First-principles data

We ran r²SCAN+rVV10 on a free-standing (100) film of 6 cation layers cut from antipolar orthorhombic (Pbca) HfO2 (indexed on a 10.0 × 5.2 × 5.0 Å cell, at -1.5% biaxial strain, bare) (remark: not checked against measurements) and found that its tension-positive in-plane stress of the strain-matched bulk in the direction of the 4.97 Å cell edge is -6.79 GPa, its yy component of the bulk stress tensor at equal strain (x along the 4.97 Å cell vector, z along the film normal, positive for tension) is -7.44 GPa, its magnitude of the in-plane shearing stress parallel to the cell's 4.97 Å side in a bulk crystal under identical strain is 0.01 GPa, its tensile (+) or compressive (−) surface stress along the cell's 4.97 Å axis is 1.24 N/m, its surface stress f_⊥ (perpendicular to the 4.97 Å cell edge, positive for tension) is 3.25 N/m and its abs. shear surface stress (along the 4.97 Å cell axis) is 1.82 N/m.